First-principles data

ordered Hf0.5Zr0.5O2 [Pc, no. 7], O monovacancy (V_{O}), O position, neighbour shell 2 Hf + 1 Zr averaging 2.11 Å, spin moment 0 μB at q = +2, 1 μB at q = +1 by DD-r2SCAN (remark: the host also self-traps holes; such values missed their lab check) -> emission width at 0 K (hole capture at charge +1) 0.51 eV
α-quartz SiO2 [P3221], As on O's site, net spin 0 μB at charge +3 and 1 μB at charge +2 by HSE06 (remark: it has rearranged away from the named sites; an unsure charge correction; a lower state was found; such values missed their lab check) -> emission width at 0 K (electron capture at charge +3) 0.60 eV
elemental silicon-I, Bi-vacancy pair (Bi_{Si}–V_{Si}), N↑ − N↓ equivalent to 1 μB at q = 0 and 2 μB at q = -1 by DD-r2SCAN (remark: the spin is unsure; may be a broken-symmetry spin state; such values missed their lab check) -> emission width at 0 K (electron capture at charge 0) 0.09 eV, emission width at 0 K (hole capture at charge -1) 0.10 eV
wurtzite GaN [P63mc], W on Ga's site, net spin 1 μB at charge +2 and 2 μB at charge +1 by HSE06 (remark: such values missed their lab check) -> emission width at 0 K (electron capture at charge +2) 0.44 eV, emission width at 0 K (hole capture at charge +1) 0.45 eV
wurtzite ZnO [P63mc], Pd on Zn's site, net spin 2 μB at charge 0 and 1 μB at charge -1 by HISS (remark: such values missed their lab check) -> emission width at 0 K (hole capture at charge -1) 0.44 eV
4H-SiC [P63mc], vacancy of C next to a vacancy of Si, on the hexagonal site of C and the quasi-cubic site of Si, net spin 0 μB at charge -2 and 1 μB at charge -3 by r2SCAN (remark: one charge would lose its carrier to a band; such values missed their lab check) -> emission width at 0 K (hole capture at charge -3) 0.33 eV
monoclinic hafnium(IV) oxide, Hf self-interstitial (Hf_{i}), N↑ − N↓ equivalent to 1 μB at q = +3 and 0 μB at q = +2 by HISS (remark: the host also self-traps holes; such values missed their lab check) -> emission width at 0 K (hole capture at charge +2) 0.46 eV
β-trisilicon tetranitride [P63/m, no. 176], interstitial Pt atom (Pt_{i}), N↑ − N↓ equivalent to 0 μB at q = +2 and 1 μB at q = +1 by HISS (remark: the spin is unsure; a lower electronic state was found; such values missed their lab check) -> emission width at 0 K (electron capture at charge +2) 0.67 eV
beta-Ga2O3 [C2/m], Te on O's site, on the O site with 3 Ga neighbours at a mean 1.91 Å, net spin 1 μB at charge +1 and 0 μB at charge 0 by HISS (remark: one charge is never the lowest (negative U); the host also self-traps holes; such values missed their lab check) -> emission width at 0 K (hole capture at charge 0) 0.46 eV
zinc-blende indium monophosphide [F-43m, no. 216], Ir substitutional on In (Ir_{In}), N↑ − N↓ equivalent to 2 μB at q = 0 and 3 μB at q = -1 by r2SCAN (remark: the spin is unsure; such values missed their lab check) -> emission width at 0 K (hole capture at charge -1) 0.11 eV
alpha-aluminum(III) oxide, interstitial Co atom (Co_{i}), N↑ − N↓ equivalent to 2 μB at q = +3 and 3 μB at q = +2, higher-lying local minimum at q = +3 by DD-r2SCAN (remark: a lower electronic state was found; such values missed their lab check) -> emission width at 0 K (electron capture at charge +3) 0.88 eV
monoclinic zirconium(IV) oxide, Ge substitutional on Zr (Ge_{Zr}), N↑ − N↓ equivalent to 0 μB at q = 0 and 1 μB at q = -1 by HISS (remark: one charge is never the lowest (negative U); the host also self-traps holes; such values missed their lab check) -> emission width at 0 K (hole capture at charge -1) 0.49 eV